Simulation summary

We ran r²SCAN-L on AlB2-type TaB2 (applied [0001]–[11-20] shear of +2.4%) and found that its average DOS within approximately ±0.2 eV of the Fermi level is 0.348 states/eV per atom, its avg. Fermi velocity vF is 8.438 10⁵ m/s, its strain energy per atom is 3.534 meV per atom and its shear stress is 5.051 GPa.
When HgInSb (space group #12) is calculated with WC, the average DOS within approximately ±0.2 eV of the Fermi level is 0.356 states/eV per atom.
We ran r²SCAN+rVV10 on In3AuAl3Ge2 (space group P-62m) (remark: doubtful) and found that its average DOS within approximately ±0.2 eV of the Fermi level is 0.327 states/eV per atom.
We ran r²SCAN+rVV10+SOC on MnN2Se2 (space group #164) and found that its average DOS within approximately ±0.2 eV of the Fermi level is 0.131 states/eV per atom, its largest on-site spin moment is 3.333 μB and its largest orbital moment magnitude on any atom is 0.027 μB.
When Mo5Ag2 (space group #12) (using the Mo5Cu2 cell parameters) is calculated with hybrid DFT (HSE06), the average DOS within approximately ±0.2 eV of the Fermi level is 0.494 states/eV per atom.
When YAuGa (space group C2/m) is calculated with DFT (PBEsol), the average DOS within approximately ±0.2 eV of the Fermi level is 0.400 states/eV per atom, the G_VRH is 51.53 GPa, the Hill-averaged Young's modulus is 132.5 GPa, the isotropic Poisson ratio (VRH) is 0.286, the aggregate compressional wave velocity VP is 4.189 km s⁻¹ and the vt (polycrystal) is 2.293 km s⁻¹.
When RuPtNiAl (space group #216) is calculated with HSEsol (remark: doubtful: the average over energy may be far from the value at the Fermi level itself, and can even change the other way), the average DOS within approximately ±0.2 eV of the Fermi level is 1.028 states/eV per atom.
When Zr2Pt6B (space group #225) is calculated with AM05, the average DOS within approximately ±0.2 eV of the Fermi level is 1.103 states/eV per atom.